Computed values

Crystal & Case & Theory & Remark & Result \\
\hline
bare (110)-oriented NiAl surface & ordered monolayer of the amine C6H7N (R-NH2 → RNH2*, R = phenyl), surface density 3.46 molecules per nm², 2 in each cell & rev-vdW-DF2 & - & average number of bonds anchoring the adsorbate to the surface 1 per molecule; average adsorbate–substrate bond length d(N–Al) 2.21 Å \\
adsorbate-free rutile-type SnO2(110) & ordered monolayer of the thiol C7H8S (R-SH → RS* + H*, R = benzyl, H* on a surface anion), surface density 2.33 molecules per nm², 1 in each cell & rev-vdW-DF2 & sensitive to the slab's thickness & average number of bonds anchoring the adsorbate to the surface 1 per molecule; adsorbate sulfur to surface tin bond length 2.50 Å \\
bare Cu(100) & ordered monolayer of the thiol C6HF5S (R-SH → RS* + ½ H2, R = pentafluorophenyl), 3.16 molecules per nm², 2 per cell & rev-vdW-DF2 & without the metal adatoms that real thiolates bind & average number of bonds anchoring the adsorbate to the surface 4 per molecule; average adsorbate–substrate bond length d(S–Cu) 2.34 Å \\
unmodified aluminum (111) & ordered monolayer of the phosphonic acid C6H7O3P (R-PO(OH)2 → RPO3H* + ½ H2, R = phenyl), surface density 3.63 molecules per nm², 1 in each cell & rev-vdW-DF2 & - & average number of bonds anchoring the adsorbate to the surface 2 per molecule; average adsorbate–substrate bond length d(O–Al) 1.94 Å \\